Relaxed structures from a DFT study of interstitial Cu at the P core of the 30° Shockley partial in GaP (F-43m)

They can include metastable forms and reference structures, such as a clean host or a free molecule. Learned potentials proposed many of the starting structures, and made any amorphous part.

The defect in the dipole's cell (CuGa288P288, charge +1), relaxed in r2SCAN:
577
Lattice="20.6184 -18.908 0.9328 19.5518 18.908 -0.8187 0 0 15.4207" pbc="T T T"
P 12.021 9.064 -0.344
Ga 27.619 9.822 -0.274
P 16.536 5.897 -0.172
Ga 25.441 6.668 -0.195
P 18.739 9.033 -0.155
P 25.41 9.026 -0.199
Ga 14.269 9.835 -0.221
P 14.287 12.196 -0.197
P 21.072 2.741 -0.065
Ga 16.619 3.543 -0.106
Ga 23.29 3.528 -0.091
P 23.223 5.886 -0.144
Ga 18.771 6.675 -0.142
Ga 20.968 9.812 -0.149
P 20.965 12.172 -0.115
Ga 16.529 12.973 -0.124
Ga 23.184 12.951 -0.141
P 23.203 15.312 -0.068
Ga 21.184 0.383 0.045
P 16.59 15.333 -0.041
Ga 18.829 16.133 -0.015
Ga 14.642 0.387 0.059
Ga 25.827 -2.745 0.229
P 12.478 -0.46 0.158
Ga 12.497 -2.834 0.279
P 28.166 -6.666 0.387
P 30.425 -3.447 0.388
Ga 10.313 -6.071 0.456
Ga 30.406 -5.832 0.48
P 10.343 -3.75 0.471
P 8.066 -6.742 0.573
Ga 5.854 -2.81 0.699
Ga 32.692 -2.7 0.827
P 5.865 -0.428 0.885
Ga 3.723 0.427 0.946
P 39.638 -0.407 1.063
Ga 37.434 0.396 1.119
P 32.867 -0.355 1.229
P 4.059 2.773 1.154
Ga 6.329 3.536 1.258
P 6.385 5.9 1.314
Ga 33.163 3.602 1.442
P 33.199 5.951 1.477
Ga 8.624 6.688 1.522
P 30.952 2.885 1.609
Ga 28.759 6.725 1.611
P 28.742 9.072 1.633
Ga 10.894 9.869 1.562
P 9.187 -0.614 1.679
P 11.014 2.716 1.655
P 13.169 5.902 1.664
P 26.559 5.899 1.724
Ga 15.412 6.686 1.742
P 15.388 9.045 1.719
Ga 24.3 9.805 1.738
P 17.731 2.746 1.846
P 24.406 2.746 1.84
Ga 13.246 3.545 1.755
Ga 26.616 3.537 1.777
P 19.886 5.888 1.794
Ga 22.111 6.669 1.785
P 22.078 9.027 1.775
Ga 17.626 9.823 1.771
P 17.635 12.183 1.805
P 24.29 12.164 1.768
Ga 19.865 12.968 1.824
P 28.886 -0.391 1.882
Ga 24.537 0.388 1.937
Ga 19.957 3.531 1.852
P 19.913 15.329 1.905
Ga 22.136 16.127 1.889
P 15.656 -0.404 2.038
P 22.324 -0.404 1.973
Ga 11.288 0.374 1.995
Ga 17.87 0.391 1.992
P 18.008 -16.143 2.121
Ga 20.229 -15.343 2.089
P 20.234 -3.545 2.107
Ga 15.782 -2.764 2.134
Ga 22.458 -2.761 2.109
P 20.293 -12.983 2.164
Ga 15.861 -12.184 2.222
Ga 22.521 -12.195 2.174
P 15.866 -9.827 2.245
P 22.547 -9.834 2.201
Ga 24.781 -9.05 2.244
Ga 18.086 -9.046 2.202
P 18.066 -6.687 2.187
P 24.776 -6.689 2.218
Ga 20.29 -5.903 2.171
P 13.575 -3.566 2.226
P 26.972 -3.534 2.198
Ga 29.204 -2.708 2.239
Ga 30.939 0.628 2.242
Ga 13.613 -5.929 2.265
Ga 27.011 -5.893 2.288
Ga 9.182 -2.912 2.334
P 29.275 -9.849 2.394
Ga 11.418 -9.082 2.373
P 11.404 -6.73 2.403
P 31.532 -6.662 2.443
Ga 6.953 -5.974 2.517
P 6.967 -3.62 2.572
Ga 33.785 -5.907 2.654
P 33.837 -3.547 2.736
Ga 7.195 0.387 2.675
Ga 36.101 -2.776 2.828
P 2.712 -0.41 2.876
Ga 0.517 0.404 2.925
P 36.336 -0.418 3.03
Ga 34.142 0.362 3.126
P 7.506 2.705 3.152
P 34.247 2.753 3.326
Ga 32.096 6.718 3.425
Ga 9.78 3.46 3.498
Ga 29.886 3.694 3.548
P 9.774 5.845 3.462
P 29.857 6.018 3.54
P 12.015 9.049 3.514
Ga 12.016 6.675 3.566
Ga 14.26 9.833 3.635
Ga 27.632 9.827 3.579
P 14.364 2.744 3.716
P 27.727 2.756 3.697
P 16.532 5.892 3.685
P 23.23 5.889 3.71
Ga 18.767 6.674 3.715
Ga 25.448 6.678 3.657
P 18.742 9.033 3.7
P 25.416 9.036 3.655
Ga 20.971 9.816 3.706
P 14.277 12.198 3.661
P 20.977 12.179 3.739
Ga 16.52 12.972 3.735
Ga 23.201 12.964 3.713
Ga 27.802 0.373 3.826
P 21.078 2.743 3.788
Ga 16.602 3.534 3.755
Ga 23.293 3.53 3.762
P 16.572 15.332 3.825
P 23.25 15.33 3.784
Ga 18.809 16.13 3.845
P 19.006 -0.403 3.91
P 25.605 -0.405 3.903
Ga 14.479 0.392 3.932
Ga 21.214 0.387 3.891
P 21.329 -16.137 4.011
Ga 23.565 -15.336 4.023
Ga 19.117 -2.761 4.025
P 12.232 -0.415 4.032
Ga 16.9 -15.349 4.066
P 16.96 -12.984 4.133
P 23.637 -12.978 4.104
Ga 19.179 -12.195 4.099
P 19.197 -9.833 4.127
Ga 21.423 -9.048 4.125
P 21.41 -6.689 4.107
Ga 16.954 -5.909 4.116
Ga 23.641 -5.907 4.131
P 16.903 -3.551 4.057
P 23.587 -3.55 4.059
Ga 12.439 -2.774 4.137
Ga 25.816 -2.754 4.092
Ga 25.877 -12.198 4.168
P 25.914 -9.832 4.184
Ga 14.758 -9.055 4.185
P 14.738 -6.699 4.176
P 28.169 -6.66 4.242
P 30.439 -3.443 4.238
P 12.546 -9.847 4.269
Ga 28.153 -9.033 4.295
Ga 10.261 -5.914 4.321
Ga 30.411 -5.828 4.334
P 10.225 -3.521 4.34
P 8.06 -6.725 4.43
Ga 5.925 -2.799 4.545
Ga 32.729 -2.731 4.67
P 6.165 -0.429 4.656
Ga 31.008 0.624 4.723
Ga 3.922 0.398 4.761
P 39.57 -0.409 4.939
Ga 37.371 0.399 5.005
P 4.084 2.761 5.001
P 33.058 -0.412 5.074
Ga 6.336 3.539 5.067
P 6.391 5.903 5.161
Ga 33.184 3.607 5.277
P 33.207 5.955 5.333
Ga 8.637 6.674 5.348
P 30.988 2.869 5.426
Ga 10.892 9.869 5.414
P 10.946 2.676 5.508
P 13.152 5.88 5.52
Ga 28.754 6.732 5.491
P 28.741 9.077 5.496
Ga 13.198 3.514 5.603
Ga 26.608 3.542 5.613
P 19.888 5.888 5.648
P 26.555 5.903 5.579
Ga 15.397 6.673 5.595
Ga 22.113 6.668 5.637
P 15.383 9.035 5.572
P 22.078 9.026 5.629
Ga 17.622 9.817 5.624
Ga 24.299 9.803 5.593
P 24.287 12.16 5.628
P 29.064 -0.341 5.728
P 17.735 2.747 5.696
P 24.4 2.746 5.696
Ga 19.959 3.531 5.705
P 17.637 12.178 5.656
Ga 19.868 12.967 5.674
P 19.92 15.329 5.749
Ga 22.144 16.133 5.728
P 15.675 -0.406 5.827
P 22.303 -0.407 5.842
Ga 17.881 0.392 5.811
Ga 24.506 0.387 5.817
Ga 20.218 -15.34 5.947
P 17.994 -16.141 5.98
P 20.288 -12.98 6.02
Ga 22.516 -12.187 6.031
P 18.066 -6.687 6.046
Ga 20.289 -5.905 6.029
P 13.576 -3.567 6.042
P 20.231 -3.546 5.967
P 26.994 -3.515 6.05
Ga 15.782 -2.765 5.971
Ga 22.454 -2.763 5.967
Ga 11.17 0.365 6.037
Ga 15.866 -12.181 6.076
P 15.868 -9.826 6.104
P 22.547 -9.827 6.056
Ga 18.087 -9.045 6.06
Ga 24.783 -9.044 6.1
P 24.783 -6.681 6.073
Ga 13.616 -5.928 6.103
Ga 27.02 -5.879 6.142
Ga 29.233 -2.676 6.087
P 29.278 -9.857 6.243
Ga 11.419 -9.085 6.196
P 11.408 -6.735 6.195
P 31.529 -6.662 6.3
Ga 6.948 -5.978 6.381
Ga 9.153 -2.892 6.381
Ga 33.78 -5.905 6.518
P 6.947 -3.629 6.46
P 33.824 -3.544 6.615
Ga 36.084 -2.765 6.695
P 2.755 -0.403 6.659
Ga 0.551 0.404 6.729
Ga 7.075 0.409 6.696
P 36.263 -0.402 6.928
Ga 34.053 0.421 7.049
P 7.457 2.739 7.011
P 9.151 -0.596 7.061
P 34.234 2.785 7.193
Ga 9.748 3.477 7.339
P 9.763 5.856 7.312
Ga 32.088 6.723 7.279
Ga 29.893 3.59 7.383
P 29.873 5.949 7.386
Ga 12.008 6.676 7.415
P 12.014 9.05 7.366
Ga 27.621 9.823 7.435
P 27.709 2.772 7.543
P 16.536 5.898 7.537
Ga 25.442 6.669 7.515
P 25.411 9.027 7.511
Ga 14.261 9.828 7.488
P 14.284 12.191 7.513
Ga 27.879 0.42 7.62
P 14.377 2.745 7.557
P 21.074 2.741 7.645
Ga 16.605 3.544 7.601
Ga 23.291 3.529 7.62
P 23.224 5.887 7.567
Ga 18.77 6.676 7.568
P 18.74 9.034 7.555
Ga 20.968 9.814 7.561
P 20.967 12.174 7.595
Ga 16.527 12.971 7.586
Ga 23.187 12.955 7.568
P 23.208 15.316 7.641
P 25.665 -0.392 7.73
P 16.588 15.331 7.669
Ga 18.827 16.132 7.694
P 12.474 -0.441 7.838
P 18.972 -0.401 7.769
Ga 14.63 0.399 7.756
Ga 21.186 0.384 7.753
P 21.335 -16.138 7.856
Ga 16.899 -15.345 7.928
Ga 23.57 -15.34 7.864
P 16.888 -3.547 7.91
P 23.596 -3.543 7.911
Ga 19.105 -2.759 7.88
Ga 25.827 -2.744 7.939
P 16.959 -12.982 7.991
P 23.638 -12.98 7.95
Ga 19.179 -12.194 7.957
Ga 25.879 -12.202 8.014
P 19.2 -9.832 7.983
P 25.913 -9.835 8.037
Ga 14.747 -9.053 8.04
Ga 21.426 -9.046 7.981
P 14.725 -6.693 8.031
P 21.415 -6.686 7.962
Ga 16.944 -5.907 7.972
Ga 23.646 -5.902 7.984
Ga 12.492 -2.811 7.984
P 12.527 -9.828 8.124
Ga 28.153 -9.038 8.142
P 28.165 -6.664 8.096
P 30.425 -3.447 8.099
Ga 10.314 -6.065 8.162
Ga 30.406 -5.831 8.19
P 10.346 -3.747 8.169
P 8.069 -6.742 8.282
Ga 5.857 -2.795 8.401
Ga 32.692 -2.7 8.537
P 5.9 -0.414 8.542
Ga 3.75 0.425 8.643
P 39.635 -0.408 8.772
Ga 37.432 0.396 8.829
P 32.866 -0.355 8.94
P 4.05 2.774 8.864
Ga 6.314 3.55 8.918
P 6.378 5.91 9.025
Ga 33.163 3.602 9.153
P 33.199 5.951 9.188
Ga 8.626 6.684 9.193
P 9.213 -0.602 9.326
P 10.986 2.711 9.326
P 30.952 2.885 9.32
Ga 28.759 6.725 9.321
P 28.743 9.073 9.343
Ga 10.893 9.867 9.267
Ga 13.218 3.542 9.439
P 13.164 5.899 9.367
P 26.56 5.9 9.434
Ga 15.406 6.683 9.448
P 15.386 9.043 9.428
Ga 24.301 9.807 9.447
P 17.73 2.747 9.549
Ga 26.617 3.537 9.487
P 19.886 5.889 9.503
Ga 22.112 6.67 9.494
P 22.079 9.028 9.484
Ga 17.624 9.822 9.48
P 17.635 12.182 9.515
P 24.293 12.166 9.477
Ga 19.865 12.967 9.533
P 28.886 -0.391 9.593
Ga 24.536 0.388 9.647
P 24.407 2.746 9.551
Ga 19.956 3.531 9.56
P 19.912 15.329 9.614
Ga 22.136 16.126 9.595
P 15.668 -0.405 9.726
P 22.324 -0.404 9.683
Ga 11.299 0.389 9.674
Ga 17.877 0.392 9.695
P 18.006 -16.143 9.831
Ga 20.225 -15.343 9.798
P 20.234 -3.545 9.816
Ga 15.786 -2.765 9.839
Ga 22.459 -2.761 9.819
P 20.292 -12.982 9.874
Ga 15.861 -12.184 9.932
Ga 22.519 -12.194 9.882
P 22.546 -9.833 9.911
Ga 18.086 -9.046 9.913
P 18.067 -6.687 9.897
P 24.775 -6.687 9.928
Ga 20.29 -5.903 9.881
P 13.579 -3.568 9.923
P 26.971 -3.533 9.908
Ga 29.204 -2.708 9.949
P 15.867 -9.827 9.955
Ga 24.78 -9.048 9.953
Ga 13.615 -5.93 9.97
Ga 27.011 -5.892 9.997
Ga 9.186 -2.893 10.015
Ga 30.939 0.628 9.953
P 29.275 -9.851 10.096
Ga 11.418 -9.082 10.082
P 11.406 -6.73 10.108
P 31.532 -6.664 10.153
Ga 6.955 -5.969 10.221
P 6.974 -3.615 10.271
Ga 7.214 0.391 10.339
Ga 33.785 -5.908 10.363
P 33.837 -3.547 10.446
Ga 36.101 -2.777 10.538
P 2.719 -0.411 10.57
Ga 0.522 0.403 10.628
P 36.335 -0.418 10.74
Ga 34.142 0.362 10.837
P 7.492 2.714 10.833
P 34.247 2.753 11.038
Ga 9.755 3.495 11.142
Ga 32.096 6.718 11.136
P 9.768 5.867 11.152
P 12.016 9.049 11.222
Ga 29.886 3.694 11.259
P 29.857 6.018 11.25
Ga 12.016 6.675 11.265
Ga 14.26 9.833 11.343
Ga 27.632 9.828 11.288
P 14.363 2.739 11.404
P 27.727 2.756 11.408
P 16.531 5.891 11.392
P 23.23 5.89 11.42
Ga 18.767 6.673 11.424
Ga 25.448 6.679 11.367
P 18.741 9.033 11.41
P 25.416 9.037 11.365
Ga 20.97 9.815 11.416
P 14.277 12.198 11.371
P 20.976 12.177 11.448
Ga 16.52 12.972 11.445
Ga 23.199 12.961 11.421
Ga 27.801 0.373 11.537
P 21.077 2.743 11.497
Ga 16.606 3.534 11.458
Ga 23.293 3.53 11.472
P 16.573 15.332 11.535
P 23.246 15.327 11.492
P 19.006 -0.403 11.62
P 25.604 -0.405 11.614
Ga 14.521 0.391 11.623
Ga 21.214 0.387 11.601
Ga 18.81 16.13 11.555
P 21.323 -16.138 11.72
Ga 23.555 -15.336 11.726
Ga 19.118 -2.76 11.735
P 12.28 -0.431 11.684
Ga 16.901 -15.349 11.777
P 16.959 -12.984 11.844
P 23.633 -12.977 11.813
Ga 19.179 -12.195 11.81
P 19.197 -9.833 11.838
Ga 21.423 -9.048 11.835
P 21.409 -6.688 11.818
Ga 16.955 -5.91 11.826
Ga 23.641 -5.907 11.842
P 16.904 -3.551 11.765
P 23.587 -3.549 11.77
Ga 12.456 -2.795 11.841
Ga 25.816 -2.754 11.803
Ga 25.871 -12.191 11.871
P 25.911 -9.827 11.894
Ga 14.758 -9.056 11.895
P 14.739 -6.699 11.884
P 30.439 -3.442 11.949
P 12.545 -9.846 11.979
Ga 28.152 -9.033 11.997
P 28.169 -6.66 11.951
Ga 10.262 -5.916 12.024
Ga 30.411 -5.828 12.042
P 10.232 -3.515 12.026
P 8.06 -6.722 12.138
Ga 5.921 -2.812 12.24
P 6.156 -0.442 12.326
Ga 32.729 -2.731 12.38
Ga 31.008 0.624 12.434
Ga 3.913 0.396 12.457
P 39.575 -0.409 12.645
Ga 37.374 0.399 12.714
P 4.073 2.759 12.703
Ga 6.319 3.539 12.734
P 33.058 -0.412 12.785
P 6.383 5.902 12.866
Ga 33.184 3.607 12.988
P 33.207 5.955 13.044
Ga 8.62 6.687 13.029
P 30.988 2.869 13.137
Ga 10.894 9.871 13.12
P 10.952 2.738 13.176
P 13.151 5.878 13.228
Ga 28.754 6.733 13.201
P 28.741 9.078 13.206
Ga 13.276 3.517 13.322
Ga 26.607 3.542 13.323
P 26.555 5.904 13.289
Ga 15.404 6.673 13.305
Ga 22.113 6.667 13.347
P 15.383 9.035 13.281
P 22.077 9.025 13.339
Ga 17.624 9.817 13.334
Ga 24.298 9.801 13.303
P 24.284 12.158 13.338
P 29.064 -0.341 13.439
P 17.734 2.746 13.403
P 24.399 2.746 13.406
Ga 19.96 3.53 13.414
P 19.888 5.887 13.357
P 17.637 12.178 13.366
Ga 19.868 12.966 13.384
Ga 22.144 16.131 13.437
P 15.677 -0.408 13.54
Ga 17.886 0.391 13.524
Ga 24.505 0.387 13.528
P 19.92 15.329 13.459
P 22.302 -0.407 13.554
P 17.995 -16.141 13.692
Ga 20.218 -15.341 13.659
P 20.288 -12.981 13.731
Ga 22.516 -12.187 13.74
Ga 20.288 -5.904 13.74
P 20.23 -3.546 13.678
Ga 15.788 -2.768 13.682
Ga 22.454 -2.762 13.678
Ga 11.362 0.327 13.69
Ga 15.867 -12.181 13.787
P 15.868 -9.825 13.815
P 22.547 -9.827 13.767
Ga 18.087 -9.045 13.771
Ga 24.783 -9.044 13.812
P 18.065 -6.686 13.758
P 24.783 -6.681 13.784
Ga 13.618 -5.936 13.813
P 13.582 -3.572 13.754
P 26.994 -3.516 13.761
Ga 29.233 -2.676 13.797
Ga 11.418 -9.084 13.906
P 11.406 -6.732 13.904
Ga 27.021 -5.881 13.852
P 29.276 -9.849 13.95
P 31.529 -6.661 14.009
Ga 6.945 -5.984 14.091
Ga 9.164 -2.953 14.072
Ga 33.781 -5.905 14.228
P 6.941 -3.63 14.165
Cu 9.271 1.449 14.164
P 33.824 -3.543 14.325
Ga 36.085 -2.765 14.405
P 2.758 -0.403 14.367
Ga 6.951 0.327 14.414
Ga 0.552 0.403 14.438
P 36.265 -0.402 14.637
P 7.417 2.736 14.695
Ga 34.055 0.421 14.759
P 9.085 -0.677 14.867
P 34.234 2.785 14.904
P 9.764 5.938 15.024
Ga 32.088 6.723 14.989
Ga 9.881 3.624 15.128
Ga 29.893 3.59 15.093
P 29.873 5.949 15.096
Ga 12.037 6.697 15.132
Ga 27.879 0.42 15.33
P 14.389 2.735 15.287
P 27.709 2.772 15.253
P 25.665 -0.393 15.44
P 18.968 -0.401 15.484
P 21.338 -16.139 15.568
Ga 16.9 -15.345 15.639
Ga 23.574 -15.339 15.574
P 16.887 -3.545 15.625
P 23.596 -3.543 15.622
Ga 19.105 -2.759 15.592
P 16.959 -12.982 15.702
P 23.639 -12.981 15.661
Ga 19.18 -12.194 15.668
Ga 25.88 -12.207 15.726
P 19.2 -9.832 15.694
P 25.914 -9.839 15.749
Ga 21.426 -9.046 15.692
P 14.723 -6.693 15.744
P 21.415 -6.686 15.673
Ga 16.943 -5.907 15.683
Ga 23.646 -5.902 15.696
P 12.526 -9.827 15.834
Ga 14.747 -9.053 15.751
Ga 28.152 -9.041 15.856
